Computed values

Sc2Ni2Tl [Cmmm], (010)-oriented surface, sites: 1 by RPA, on RPBE's structures -> F adsorption energy (RPA) -2.51 eV
MoSi2-type Zr2Cu, (110)-oriented surface, sites: 1 by RPA, on RPBE's structures -> F adsorption energy (RPA) -2.63 eV